[vdW-DF-cx] ordered Ga₀.₅Al₀.₅P (#156), Pᵢ⁰ defect, 36-atom supercell, elemental reference states (remark: doubtful: it includes the strain energy of another functional's geometry): formation energy E_f = 3.00 eV
[PET-MAD-S 1.6+D3(BJ) (machine-learned potential)] ordered Sn₀.₅Ge₀.₅O₂ (100) (#65), slab thickness = 9.7 Å: γ_surf = 1.58 J m-2